DFT results

VNbO4 (Cmmm, #65), +2% (010) biaxial strain
functional: PBEsol
longest distance from V to its first shell of neighbours: 2.003 Å
strain normal to the (010) plane: -0.918 %

cubic K2SiF6 (Fm-3m)
functional: PBEsol
formation energy: -3.2 eV/atom
experiment: formation enthalpy -2956 kJ/mol (298 K)